First-principles data

| crystal | space group | case | functional | result |
|---|---|---|---|---|
| cubic Ta3Ni2Si | Fd-3m, #227 | (311) slab, non-spin-polarized | r2SCAN | surface energy 2.83 J/m2 |
| Hf3TaWSi3N | P-31m | (21-30) surface | PBEsol | work function 4.50 eV |
| trigonal HfAl2Ge2 | P-3m1, #164 | (01-11) slab | r2SCAN | surface energy 0.73 J/m2 |
| orthorhombic Mo41C38 | Imm2, #44 | (001) slab | PBEsol | surface energy 1.45 J/m2 |